Computed values

| Crystal | Symmetry | Case | Method | Remark | Result |
|---|---|---|---|---|---|
| monoclinic Hf0.5Zr0.5O2, space group P21/c, doped with beryllium (3.12% of cation sites) and containing 1.56% compensating oxygen vacancies | - | clamped to the polar phase's (111) plane at -2% biaxial strain, in its own lowest orientation, one quasi-random Zr16Hf15BeO63 cell | r2SCAN meta-GGA | not checked against measurements; the monoclinic phase is strongly distorted | shortest pseudocubic lattice parameter 5.076 Å; pseudocubic lattice parameter bpc, with apc ≤ bpc ≤ cpc 5.146 Å; maximum pseudocubic lattice parameter 5.340 Å |
| gas-phase reaction HfI4 + Si(NH2)(OSiH3)3 → Hf(NHSi(OSiH3)3)I3 + HI | - | second reactant: a molecular model of an amino group on oxide; surface modeled: silicon oxynitride | transition-state theory with Eckart tunneling on PBE0-D3(BJ)//ωB97X-D3(BJ) | not checked against measurements; the pair has a much lower bound form, so the molecule may stay on the site instead; another of the model's groups binds in the highest saddle, which may lie too low | log10 of the bimolecular rate constant in cm³/(molecule·s) at 100 °C (high-pressure limit) -19.9; log10 of the bimolecular rate constant in cm³/(molecule·s) at 200 °C (high-pressure limit) -19.3; log10 of the bimolecular rate constant in cm³/(molecule·s) at 300 °C (high-pressure limit) -18.9; log10 of the bimolecular rate constant in cm³/(molecule·s) at 400 °C (high-pressure limit) -18.6 |
| L12 InMg3 | - | - | r2SCAN meta-GGA | - | cell parameter a 4.463 Å |
| NaCl-type AlN with 12.5% Ca and 12.5% Si substitution on the cation sublattice | - | stress-free, one quasi-random Al36Ca6Si6N48 cell | r²SCAN+rVV10 | - | volume per cation site 17.76 Å3 |
| substrate-free ZrO2 film 6 cation layers thick, cut parallel to the (010) plane of the monoclinic P21/c crystal | - | with 1 H2O taken up on each face per 27 Å² cell | LDA on r²SCAN+rVV10 geometries | not checked against measurements; sensitive to the arrangement of H | abs. face-to-face vacuum-level offset 0.26 eV |
| SiH4 adsorbed on the Cl-precovered (8.5 nm⁻²), Co/Si-terminated CoSi(100) surface | - | 1.17 nm² cell | r²SCAN+rVV10//rev-vdW-DF2 | the same calculation in rev-vdW-DF2 missed its lab check on clean surfaces; the surface itself rearranges; it may split as it lands; the slab's lower magnetic state isn't used; it binds differently on the clean surface | weakening of adsorption relative to the clean surface (positive if weaker) 1.13 eV |
| 4-layer stack of BN in Ab Bc Cb Bc stacking | - | sites lettered from the bottom, anions in capitals | HSE06 on r²SCAN+rVV10 geometries | not checked against measurements | ΔV (electrostatic potential averaged over atomic sites, layer 2 − layer 1, counted from the bottom) 133.0 mV; ΔV (electrostatic potential averaged over atomic sites, layer 3 − layer 2, counted from the bottom) 3.1 mV; ΔV (electrostatic potential averaged over atomic sites, layer 4 − layer 3, counted from the bottom) -22.5 mV |
| Y_Al–O_N pair at the 180° (11-20) domain wall in wurtzite AlN | - | the armchair inversion boundary, charge +1, defect at (0.333, 0.667, 0) and (-0.333, 0.333, 0) of the non-polar parent's cell, one defect per 107 Å² of wall, wall moving held flat | PBEsol on r²SCAN+rVV10 geometries | not checked against measurements | pristine-wall migration barrier for the same area of wall 1.873 eV |
| gas-phase reaction TaCl4(OiPr) → TaHCl4 + Me2CO | - | - | PBE0-D3(BJ) | a structure keeps a stray imaginary mode | imaginary frequency of the transition state (absolute value) 113 cm⁻¹; TS C-H bond distance (cleaving bond) 2.116 Å; TS Ta-O bond distance (cleaving bond) 2.178 Å; transition-state Ta-H bond length (bond being formed) 1.791 Å |
| indium gallium zinc oxide | #10 | nearest-neighbor V_Ga–W_In pair, with its cations ordered, in its lowest form at each charge | DD-r²SCAN | the supercell may bias an open shell's anisotropy; not checked against measurements | gradient of formation energy against tensile biaxial strain, (001) plane, charge +1, p-type limit (EF at VBM) 28 meV/%; strain sensitivity of the charged-state formation energy at the VBM, q = +1, uniaxial tensile stress along [100], signed per unit tensile strain 5 meV/% |
| the first intermediate in the aqueous cleavage of the Si-O bond of Si(OH)F2-OSiH3 (a cluster model of SiO2) by HF2⁻ | - | 6 further explicit waters, etchant at 1 mol/L, associative path; at this point: adduct | B3LYP-D4/C-PCM | - | interatomic distance r(Si-O) for the bond to the departing group 1.675 Å |
| a-SiCN:H (21 at.% H, Si46N32C26H28) | - | one Ar atom, at one cell's bottleneck, in a ring of 9 Si, 4 C and 5 N atoms, centred 1.34 Å from the nearest atom of the undisturbed glass, closest contact Ar to H 2.05 Å | transition-state theory on r²SCAN+rVV10 | not checked against measurements; the glass is a bond-switching model; uncertain by an order of magnitude or more; a real film may be far more permeable | log₁₀[P/(mol m⁻¹ s⁻¹ Pa⁻¹)] (that cell, dilute gas, 25 °C) -59.7; log₁₀[P/(mol m⁻¹ s⁻¹ Pa⁻¹)] (that cell, dilute gas, 200 °C) -42.9; log₁₀[P/(mol m⁻¹ s⁻¹ Pa⁻¹)] (that cell, dilute gas, 400 °C) -34.4 |
| silicon (100)-(2×1) with a single chlorine on each dimer atom | - | etch step (*Ge)2SiCl2 + HCl(g) → (*Ge)SiCl3 + *GeH (HCl breaking the Si-Ge back bond; once the site has reacted with 1 Cl2; Ge in place of two of the site's Si neighbours), 1.18 nm² cell | transition-state theory on HSE06-D3(BJ)//r²SCAN+rVV10 | r2SCAN+rVV10 missed its lab check on barriers; a lower path may exist; includes the strain of a crowded layer | base-10 logarithm of the forward rate per unoccupied site in s⁻¹, from the gas at 1 Torr, 25 °C -27.2; base-10 logarithm of the forward rate per unoccupied site in s⁻¹, from the gas at 1 Torr, 250 °C -14.5; base-10 logarithm of the forward rate per unoccupied site in s⁻¹, from the gas at 1 Torr, 600 °C -7.5; lg(k/s⁻¹) at 25 °C, reactant already adsorbed -21.1; lg(k/s⁻¹) at 250 °C, reactant already adsorbed -7.4 |
| t-HfO2 (101) slab in vacuum (P42/nmc, 6 cation layers) | - | indexed on a 3.6 × 3.6 × 5.2 Å cell, bare, doped with 1 Ce for Hf per 45 Å² cell, dopants in the second cation layer | PBEsol on r²SCAN+rVV10 geometries | the same calculation in r2SCAN+rVV10 missed its lab check; the doped film is only metastable | segregation energy from the film's middle (negative if favorable) -0.027 eV per Ce |
| wurtzite Al0.75Sc0.25N with 8.33% B on the cation sublattice | - | (0001) film at +1% biaxial strain, one quasi-random Al32Sc12B4N48 cell, single domain | r2SCAN meta-GGA | not checked against measurements | e33 2.44 C/m2; e31 -0.54 C/m2; e15 -0.17 C/m2; effective e31 of a clamped film -1.83 C/m2 |
| amorphous In2O3 | - | O atom (bonded to 4 In; 3.37 Å from the defect) at interstitial H (charge +1; as a hydroxyl; nearest metals In at 2.5 Å, In at 2.6 Å, In at 2.9 Å, In at 3.1 Å and In at 3.3 Å) | r2SCAN meta-GGA | such values missed their lab check; a learned potential made the glass; the structure isn't a minimum in HSE06 | ¹⁷O quadrupolar coupling constant C_Q 1.48 MHz; asymmetry parameter of the nuclear quadrupole interaction 0.85 |
| one Cl atom replacing one O atom in amorphous Ga-Zn oxide (Ga:Zn atomic ratio 2:1) | - | at an O site originally bonded to Ga at 1.84 Å, Ga at 1.86 Å, Ga at 1.87 Å | r2SCAN meta-GGA | a learned potential made the glass; not checked against measurements; one site in one model | reaction energy for filling the oxygen vacancy with ½Cl2 (charge state 0 → +1, Fermi level at the CBM, negative if favorable) -1.23 eV; reaction energy for filling the oxygen vacancy with ½Cl2 (charge state +2 → +1, Fermi level at the CBM, negative if favorable) -2.56 eV |
| substrate-free Hf0.5Zr0.5O2 film 6 cation layers thick, cut parallel to the (001) plane of the monoclinic P21/c crystal | - | Hf and Zr in alternate planes, with 2 H2O taken up on each face per 27 Å² cell | HSE06 on r²SCAN+rVV10 geometries | not checked against measurements | relative energy (references: bulk monoclinic P21/c and free H2O, 0 K) 6.9 meV per cation; total energy of the corresponding bulk phase relative to the bulk m-phase (P21/c) 0.1 meV per cation |
| hydroxylated α-Al2O3(0001), with 15.3 bridging OH per nm² | - | C atom (bonded to H and 2 C; one of 5 alike) of intact adsorbed MgCp2, coverage 0.73 per nm² | HSE06 ΔSCF on r²SCAN+rVV10 geometries | not checked against measurements; partly dissociated, with a bond stretched by over 18% | C 1s core-level shift with respect to C bound to H, 2 C and Mg in gas-phase magnesocene -2.82 eV |
| phenol adsorbed on β-Si3N4(0001) with 6.0 NH2 and 6.0 NH per nm² | - | coverage 0.67 per nm², intact | rev-vdW-DF2//r²SCAN+rVV10 | not checked against measurements | adsorbate binding energy Eb (more negative = stronger binding) -0.69 eV |
| HI adsorbed on Si0.5Ge0.5(100)-(2×1), with one H on each dimer atom | - | coverage 0.82 per nm², intact | r²SCAN+rVV10 | one random arrangement of the alloy | energy cost of deforming the surface to its adsorbed geometry 0.01 eV; molecular deformation energy on adsorption 0.00 eV; interaction energy between the deformed adsorbate and the deformed surface -0.20 eV; nonlocal dispersion contribution to the adsorption energy -0.15 eV; zero-point vibrational energy difference upon adsorption 0.02 eV; highest harmonic vibrational frequency of the adsorbate 2151 cm⁻¹ |
| the gas-phase reaction Zr(OEt)4 + NH3 → Zr(NH2)(OEt)3 + EtOH | - | - | r²SCAN-D4//PBE0-D3(BJ) | not checked against measurements | 298 K reaction enthalpy 79.8 kJ/mol |
| interstitially incorporated O2 molecule in amorphous gallium-zinc oxide (Ga:Zn molar ratio of 1:5) | - | mean over sites beside voids, Fermi level at the conduction band minimum, against O2 gas | HISS | a learned potential made the glass; not checked against measurements, and a related check on crystals missed; without dispersion | formation energy in charge state 0 0.83 eV; formation energy in charge state -1 -0.58 eV; formation energy in charge state -2 -1.68 eV |
| Σ5 (430)/(100)[001] asymmetric tilt grain boundary in CsCl-type IrAl | - | - | LAK + Landauer transport | the same calculation in r2SCAN missed its lab check on pure metals' clean boundaries; may not be converged | RA product 9.15 fΩ m²; mean electron reflectance with the (430) grain as the incident side 71.9 %; mean electron reflectance with the (100) grain as the incident side 72.9 %; area-normalised Landauer conductance, G/A 0.07912 ×10¹⁵ S/m² |
| zinc monoxide | - | nearest-neighbor N_O–N_O pair, charge +1, spin 1/2, about C1 symmetry | HSE06 hybrid DFT | this charge is never the stable one | total net spin on nitrogen atoms 0.80 electrons; total net spin on oxygen atoms 0.07 electrons; total net spin on zinc atoms 0.14 electrons |
| Ni_6 cluster on the clean Ta-terminated θ-TaN(0001) surface | - | unreacted with the surface | RPBE | the same calculation in r2SCAN+rVV10 missed its lab check | energy of the heaped or upright form less the flat-lying form 1.83 eV |
| La_W point defect in suspended monolayer 2H-WSe2 | - | - | rev-vdW-DF2 | a further charge may be stable | stable charge state at midgap Fermi level -1 e |
| I_W in W(100) (site depth 3.1 Å) | - | - | BEEF-vdW on rescaled rev-vdW-DF2 geometries | the same calculation in rev-vdW-DF2 missed its lab check on pure metals | energy to replace one tungsten atom with iodine, referred to gaseous HI less half a molecule of H2 and to solid tungsten 4.94 eV; impurity segregation energy, E(this site) − E(same site type 4.6 Å deep) -0.60 eV |
| SiH2Cl2 adsorbed on Ni/Si-terminated NiSi(111) precovered with 1.9 (Cp) per nm² | - | 1.54 nm² cell | r²SCAN+rVV10//rev-vdW-DF2 | the same calculation in rev-vdW-DF2 missed its lab check on clean surfaces; an adsorbed state may be short-lived | adsorption energy ΔE_ads (exothermic negative) -0.48 eV |
| aqueous-phase reaction between HF and SiH(SiH3)(OSiH3)2 forming SiHF(OSiH3)2 and SiH4 | - | undissociated molecules at 1 mol/L in pure water, no explicit solvent | r²SCAN-D4/SMD//B3LYP-D4 | checked against only a few measurements; the continuum hydrates HF too weakly | Gibbs free energy of reaction at 25 °C -162.8 kJ/mol |
| the gas-phase dissociative electron attachment e⁻ + IrCp(CO)(N2) → IrCp(N2)⁻ + CO | - | - | ωB97M-V//ωB97X-D3(BJ) | not checked against measurements | 0 K thermochemical threshold energy 1.53 eV |
| uncovered (0001) face of ruthenium | - | surface Ru atom (bonded to 9 Ru, and to N of the adsorbate; 0.2 Å above the adsorbate-free surface's top heavy atom; one of 3 alike) beside intact adsorbed HfCp(NMe2)3, coverage 0.99 per nm² | r²SCAN on r²SCAN+rVV10 geometries | - | ground-state Bader charge of Ru 0.00 e; Bader charge on core-ionised Ru, counting the hole's positive charge -0.26 e |